{"compound": "bare Mo(110) slab", "system": "C atom (in C8H21N2Si; bonded to 3 H and C; one of 6 alike) of reacted SiH2(NHtBu)2 (split into C8H21N2Si (on Mo) and H (on Mo)), surface coverage 0.65 nm⁻²", "method": "r2SCAN ΔSCF on r2SCAN+rVV10 geometries", "remark": "not checked against measurements; other products may be lower", "core-level C 1s binding-energy shift (relative to C bonded to 3 H and C in gaseous SiH2(NHtBu)2, after adding the adsorbate-free surface's work function) [eV]": -0.88, "initial-state part of the C 1s shift (relative to C bonded to 3 H and C in gaseous SiH2(NHtBu)2, after adding the adsorbate-free surface's work function) [eV]": 1.37, "final-state (screening) part of the C 1s shift (relative to C bonded to 3 H and C in gaseous SiH2(NHtBu)2, after adding the adsorbate-free surface's work function) [eV]": -2.25}
{"compound": "bixbyite In2O3", "space_group": "Ia-3", "system": "Mn dopant on an In site, C2-symmetric In site, charge +2, 2 unpaired electrons, free-carrier scattering excluded", "method": "PBEsol (partly with r2SCAN force constants) + T-matrix and Boltzmann transport", "remark": "the same calculation in r2SCAN missed its lab check on dopants that give free carriers; the defect's scattering is probably a little low; leaves out scattering by the defect's spin or reorientation", "lattice thermal conductivity at 300 K (1e17 defects/cm³) [W/(m K)]": 12.8, "lattice thermal conductivity at 300 K (1e18 defects/cm³) [W/(m K)]": 12.8, "lattice thermal conductivity at 300 K (1e19 defects/cm³) [W/(m K)]": 12.6, "lattice thermal conductivity at 300 K (1e20 defects/cm³) [W/(m K)]": 11.1, "lattice thermal conductivity at 300 K (1e21 defects/cm³) [W/(m K)]": 7.20}
{"compound": "Si52N56H16 model of Si-rich a-SiN:H with 13% hydrogen content", "system": "one triplet O2 molecule, static geometry at the minimum-energy site of one simulation cell, centre 2.36 Å from the closest atom of the guest-free glass, closest contact O···H = 2.46 Å", "method": "r2SCAN+rVV10", "remark": "the glass is a bond-switching model; the search can miss sites where the gas takes an electron or reacts", "Bader charge of the molecule [e]": -0.08, "share of the free molecule's spin that stays on it": 0.97, "bond length in the molecule [Å]": 1.229, "largest displacement of an atom of the glass [Å]": 0.14, "strain energy of the glass [eV]": 0.02}
{"compound": "monoclinic HfO2", "system": "Lu dopant on a Hf site, charge 0, spin 1/2, about C1 symmetry, nucleus: O with 3 Hf at 2.04 to 2.20 Å, 2.69 Å from the atom with the most spin", "method": "r2SCAN on HSE06 geometries", "remark": "a lower, rearranged state exists; in a test radical the isotropic part was over 25% off the all-electron value", "isotropic ¹⁷O hyperfine coupling a [MHz]": -14.3, "axial ¹⁷O hyperfine coupling b (A∥ = a + 2b) [MHz]": -13.0}
{"compound": "AlN", "space_group": "P6_3mc", "system": "mode I cleavage on (11-22), wurtzite structure, corrugated cleavage surface, 0.31 Å interlock between the halves, Al and N terminations", "method": "r2SCAN meta-GGA", "remark": "may depend on the slab's thickness; this cut was chosen for its relaxed work, and a flat one may break fewer bonds; on a k-mesh that may miss the band edges", "calculated band gap (rigidly separated, far apart) [eV]": 0.00}
{"compound": "amorphous In-Ga oxide (In:Ga = 1:2)", "system": "O atom (neighbours Ga at 1.86 Å (which has 3 O), Ga at 1.86 Å (5 O), In at 2.17 Å (5 O); 2.96 Å from the defect) at an O vacancy with one H 2.5 Å away (charge 0; as H on metal; the missing O was bonded to 1 In and 3 Ga; the metals nearest to the vacant site are Ga at 1.8 Å, Ga at 2.0 Å, Ga at 2.3 Å, In at 2.6 Å and Ga at 3.2 Å)", "method": "HSE06 on r2SCAN geometries", "remark": "a learned potential made the glass; this form is never the stable one in HSE06", "net s spin on the atom (in its PAW sphere) [electrons]": 0.005, "net p spin on the atom (in its PAW sphere) [electrons]": 0.033}
{"compound": "adsorbate-free Al(111) surface", "system": "ordered monolayer of the phosphonic acid C10H6F17O3P (R-PO(OH)2 → RPO3H* + ½ H2, R = 1H,1H,2H,2H-perfluorodecyl), packing density 2.9 molecules/nm², 1 per supercell", "method": "optB88-vdW on rev-vdW-DF2 geometries", "remark": "not checked against measurements; a thicker slab binds a little more weakly", "reaction energy per molecule (from the uncoated surface and the gas, negative if favourable) [eV]": -3.81}
{"compound": "NiSi", "space_group": "Pnma", "system": "Cd diffusion by exchange with a vacancy, Si sublattice, paired with V_Si, lattice parameters b < a < c", "method": "r2SCAN meta-GGA", "remark": "this method missed its lab check; an upper bound", "activation energy of diffusion at a fixed vacancy concentration [eV]": 1.44}
{"compound": "amorphous Ga-Zn mixed oxide with a molar Ga-to-Zn ratio of 1:1", "system": "O atom (neighbours Ga at 1.81 Å (which has 4 O), Zn at 1.87 Å (3 O), Zn at 1.93 Å (4 O); 3.08 Å from the defect) at an O vacancy (charge +2; the missing O was bonded to 3 Ga; nearest metals Ga at 1.8 Å, Ga at 2.2 Å, Ga at 2.5 Å, Zn at 2.9 Å and Zn at 3.8 Å), convolved with a 1 eV broadening function, energies calibrated on the observed peak of ZnO", "method": "r2SCAN with a full core hole", "remark": "such values missed their lab check; a learned potential made the glass; includes a lasting rearrangement of the glass", "onset of the O K-edge absorption (where the cross-section reaches 0.25 Mb) [eV]": 532.42, "centroid of the O K-edge absorption (over 528 to 548 eV) [eV]": 538.83, "peak energy of the O K-edge absorption (1st of 3 peaks) [eV]": 533.9, "peak energy of the O K-edge absorption (2nd of 3 peaks) [eV]": 535.6, "peak energy of the O K-edge absorption (3rd of 3 peaks) [eV]": 542.9}
{"compound": "amorphous Ga-Zn mixed oxide with a molar Ga-to-Zn ratio of 2:1", "system": "Ga atom (neighbours O at 1.82, 1.84 and 1.91 Å; H at 1.60 Å; nearest metal Ga at 2.68 Å; 1.6 Å from the defect) at an O vacancy with two H 3.4 and 5.8 Å away (charge +2; as one H on metal and a hydroxyl; the missing O was bonded to 2 Ga and 1 Zn; the metals nearest to the vacant site are Ga at 1.7 Å, Ga at 2.0 Å, Zn at 2.2 Å, Ga at 3.3 Å and Zn at 3.4 Å)", "method": "r2SCAN ΔSCF", "remark": "not checked against measurements; a learned potential made the glass; includes a lasting rearrangement of the glass; without the cell's charged background, about 0.2 eV higher per unit of positive charge", "core-level Ga 2p binding-energy shift (relative to its element's mean in the defect-free film) [eV]": 0.09}
{"compound": "HfO4Zr", "space_group": "Cmmm", "system": "Co interstitial", "method": "DD-RSH-CAM", "remark": "a lower state may be missing; this method missed its lab check", "highest stable charge [e]": 3, "lowest stable charge [e]": -1}
{"compound": "amorphous Ga-Zn mixed oxide with a molar Ga-to-Zn ratio of 5:1", "system": "Ga atom (bonded to 4 O; 2.31 Å from the defect) at interstitial H (charge +1; as a hydroxyl; nearest metals Ga at 2.3 Å, Ga at 2.5 Å, Zn at 2.6 Å, Ga at 2.6 Å and Zn at 3.1 Å)", "method": "LAK on r2SCAN geometries", "remark": "such values missed their lab check; a learned potential made the glass", "quadrupole coupling C_Q of ⁷¹Ga [MHz]": -24.3}
{"compound": "bilayer of MoSiGeN4 (N-Si-N-Mo-N-Ge-N from the bottom) on MoSi2N4 with its upper layer shifted 7/12 of the cell's long diagonal from AbBcBbA AbBcBbA stacking", "system": "sites lettered from the bottom, anions in capitals, strained to a common lattice, AbBcBbA BcCaCcB is at 1/3", "method": "r2SCAN+rVV10", "remark": "not checked against measurements", "energy relative to AbBcBbA BcCaCcB stacking [meV per unit cell]": 7.36, "interlayer spacing between the facing atomic planes [Å]": 3.038, "electrostatic potential step (vacuum above minus below) [mV]": -675.3}
{"compound": "α-cristobalite SiO2(101) with 4.9 single silanols per nm²", "system": "reaction O-Cu(hfac)* + H2O → O-Cu(OH)* + Hhfac (co-reactant's ligand exchange; following O-H* + Cu(hfac)2 → O-Cu(hfac)* + Hhfac; the grafted Cu is bonded to one O of the surface), 1.63 nm² cell", "method": "transition-state theory on r2SCAN+rVV10", "remark": "this method missed its lab check on barriers; a higher saddle may lie on the way; the products lie above the transition state", "log10 of the rate of crossing the barrier in s⁻¹ (from the gas at 1 Torr, per free site, 200 °C)": -1.7, "log10 of the rate of crossing the barrier in s⁻¹ (from the gas at 1 Torr, per free site, 300 °C)": -1.1, "log10 of the rate of crossing the barrier in s⁻¹ (from the gas at 1 Torr, per free site, 400 °C)": -0.6, "log10 of the rate constant of crossing the barrier in s⁻¹ (from the adsorbed state, 100 °C)": -4.5, "log10 of the rate constant of crossing the barrier in s⁻¹ (from the adsorbed state, 200 °C)": -0.8, "log10 of the rate constant of crossing the barrier in s⁻¹ (from the adsorbed state, 300 °C)": 1.6}
{"compound": "bond-breaking step HCOOH* → CHOH* + O* on chlorine-precovered ruthenium (0001), 5.9 Cl nm⁻²", "system": "A = 1.02 nm²", "method": "harmonic transition-state theory on RPBE//rev-vdW-DF2", "remark": "any barrier to entering the layer is left out", "log10 of the reaction probability per collision from the gas (300 °C, if the layer doesn't block it)": -16.8}
{"compound": "beta-N4Si3", "system": "Mg–Hf defect pair (Mg_Si–Hf_Si), spin-polarized, total moment 0 μB at charge state 0 and 1 μB at charge state -1", "method": "DD-r2SCAN", "remark": "from an extrapolated curve; such values missed their lab check", "relaxation energy (charge 0, from the geometry of charge -1) [eV]": 1.59}
{"compound": "gas-phase dissociation Hf(NMe2)3(NEtMe)⁺ → Hf(NMe2)2(NEtMe) + NMe2⁺ (rearranged)", "method": "ωB97M-V//ωB97X-D3(BJ)", "remark": "not checked against measurements", "dissociation energy at 0 K [eV]": 3.03}
{"compound": "CH3CCHCCH2(ads) → CH2CCHCCH2(ads) + H(ads) on RuAl(100) (Al termination, Al precoverage 7.4 nm⁻²)", "system": "A = 1.07 nm²", "method": "rev-vdW-DF2", "C-H distance in the transition state (breaking bond) [Å]": 1.62, "magnitude of the transition state's imaginary frequency (rigid slab) [cm-1]": 953, "net Bader charge on the adsorbate in the transition state [e]": -4.29, "zero-point correction to the forward barrier [eV]": -0.19}
{"compound": "NTa", "space_group": "P-62m", "system": "(0001) facet, ε-phase structure, 17.5 Å slab, relaxed in the 1×1 cell, a cut that shares one atomic plane's atoms between the two sides, with N outermost on one side and Ta and N on the other", "method": "r2SCAN meta-GGA", "remark": "r2SCAN probably overstates the clean faces' magnetism", "work function (on the side cut with N outermost) [eV]": 5.6, "work function (on the side cut with Ta and N outermost) [eV]": 4.1}
{"compound": "vapor-phase oxidative addition reaction between Ir(acac)(CO) and HBr yielding IrH(acac)Br(CO)", "system": "acac: acetylacetonate", "method": "ωB97X-D3(BJ)", "Br-H distance (broken bond, in the product) [Å]": 2.94, "Br-H Mayer bond order (broken bond, in the product)": 0.03, "Ir-Br distance (new bond in the product) [Å]": 2.42, "Ir-Br Mayer bond order (new bond in the product)": 0.85, "Ir-H distance (new bond in the product) [Å]": 1.53, "Ir-H Mayer bond order (new bond in the product)": 0.97}
{"compound": "tetragonal O3SrTi", "system": "vanadium dopant on a Ti site, charge 0, spin 1/2, about C1 symmetry, nucleus: O with 1 V at 1.75 Å, 1 Ti at 2.19 Å and 2 Sr at 2.70 to 2.73 Å, 1.75 Å from the atom with the most spin", "method": "HSE06 hybrid DFT", "remark": "some of the distortion may be the host's own", "isotropic ¹⁷O hyperfine coupling a [MHz]": 7.16, "axial ¹⁷O hyperfine coupling b (A∥ = a + 2b) [MHz]": -1.87, "quadrupole coupling eQVzz/h of ¹⁷O [MHz]": -0.72, "field-gradient asymmetry η": 0.08, "net spin on the atom (in its Voronoi cell) [electrons]": -0.048, "net s spin on the atom (in its PAW sphere) [electrons]": -0.001}
{"compound": "sphalerite SeZn", "system": "Li–In defect pair (Li_Zn–In_Zn), charge 0, Cs symmetry, local vibrational mode: the highest of 3", "method": "RPBE at r2SCAN's lattice", "harmonic wavenumber (64-site cell, one k-point) [cm-1]": 433}
{"compound": "Ir", "space_group": "Fm-3m", "system": "cleavage through a sheet of interstitial N in the (111) plane, 3.91 N per nm² or 1 per 4 primitive cells of the plane, neutral cell, cut between atomic planes 2.22 Å apart, with N in the crystal before cleaving", "method": "r2SCAN meta-GGA", "Bader charge of N [e]": -0.91, "shortest N-Ir distance [Å]": 1.877, "expansion normal to the sheet [Å]": 0.32}
{"compound": "amorphous InGaZnO4", "system": "Zn atom (bonded to 4 O; 3.68 Å from the defect) at interstitial H (charge -1; as a hydroxyl; nearest metals Ga at 2.6 Å, Ga at 2.7 Å, In at 2.9 Å, Ga at 3.0 Å and Ga at 3.4 Å)", "method": "HSE06 on r2SCAN geometries", "remark": "such values missed their lab check; a learned potential made the glass; metals trap two of the electrons, and in HSE06 such forms are almost never as stable as charge +1; includes a lasting rearrangement of the glass", "quadrupole coupling C_Q of ⁶⁷Zn [MHz]": -11.1}
{"compound": "TeZn", "space_group": "F-43m", "system": "fully relaxed (111)[1-10] shear deformation", "method": "DFT (PBEsol)", "true shear stress (at 42% shear strain) [GPa]": 3.43}
{"compound": "slab of Ge(111) whose top-layer atoms are each capped with one H", "system": "etch step Br2(g) → Br (on a further Ge) + Br (on a further Ge), with the surface's Ge-Ge and Ge-Ge parted, and Ge-H formed (the first reaction of Br2 near the Ge-Ge back bond of (*Ge)GeBr3), in-plane cell area of 1.25 nm²", "method": "HSE06-D3(BJ)//r2SCAN+rVV10", "remark": "r2SCAN+rVV10 missed its lab check on barriers; a lower path may exist; another bond may react more easily", "activation barrier (from the adsorbed state) [eV]": 0.95, "transition-state energy (relative to the separated reactants) [eV]": 0.47, "reverse barrier [eV]": 0.75, "overall barrier (largest rise from any state to a later one) [eV]": 0.95}
{"compound": "P-4m2 Si3Ge with 3.8×10²⁰ Sn atoms/cm³ occupying 1.04% of the Si positions", "system": "ordered alloy, periodic neutral dopants, site beside 2 Si and 2 Ge, undoped r2SCAN lattice, site symmetry mm2, no SOC", "method": "r2SCAN meta-GGA", "remark": "not checked against measurements; another form is close in energy, and other methods may prefer it", "band velocity relative to the undoped band's (corrected for the array's band folding, conduction band, at the level that one electron per dopant would reach)": 1, "spectral weight kept by the unfolded band (conduction band, at the level that one electron per dopant would reach) [%]": 99, "share of the band on Sn (conduction band, at the level that one electron per dopant would reach) [%]": 0.8, "share of the band on the replaced atom before doping (conduction band, at the level that one electron per dopant would reach) [%]": 0.7}
{"compound": "gas-phase dissociative ionization e⁻ + La(SiMe3)Cl2 → La(SiMe3)Cl + Cl⁺ + 2 e⁻", "method": "PBE0-D3(BJ)//ωB97X-D3(BJ)", "remark": "not checked against measurements", "thermochemical threshold energy at 0 K [eV]": 18.36}
{"compound": "Si-I", "system": "Ni–Bi defect pair (Ni_i–Bi_Si), spin-polarized, total moment 0 μB at charge state +1 and 1 μB at charge state 0", "method": "HSE06 hybrid DFT", "remark": "the pair isn't bound at some charges", "transition level above valence band (+1/0) [eV]": 1.05, "transition level below conduction band (+1/0) [eV]": 0.09}
{"compound": "a-Ga2O3", "system": "Ga atom (bonded to 4 O at 1.83 to 1.95 Å), defect-free, melt-quenched sample 5", "method": "HSE06 on r2SCAN geometries", "remark": "such values missed their lab check; a learned potential made the glass", "quadrupole coupling C_Q of ⁷¹Ga [MHz]": 20.1}
{"compound": "amorphous In-Zn oxide (In:Zn = 1:2)", "system": "O atom (bonded to 1 In and 3 Zn; 3.95 Å from the defect) at an O vacancy with one H 2.9 Å away (charge -1; as H on metal; the missing O was bonded to 1 In and 3 Zn; the metals nearest to the vacant site are Zn at 1.5 Å, Zn at 1.6 Å, Zn at 1.9 Å, In at 2.7 Å and In at 2.9 Å)", "method": "r2SCAN meta-GGA", "remark": "such values missed their lab check; a learned potential made the glass; metals trap two of the electrons, and in HSE06 such forms are almost never as stable as charge +1", "quadrupole coupling C_Q of ¹⁷O [MHz]": 1.59, "field-gradient asymmetry η": 0.44}
{"compound": "single S atom inserted into amorphous WSi2", "system": "in one cell, at the highest saddle of the easiest endless path, with nearby atoms Si 2.17, W 2.36, W 2.37, Si 2.45, W 2.78 Å away", "method": "r2SCAN meta-GGA", "remark": "a learned potential made the glass", "Bader charge of S [e]": -1.21, "rough partial volume of S [Å³]": 22.2, "largest displacement of a host atom (one of Si) [Å]": 1.51}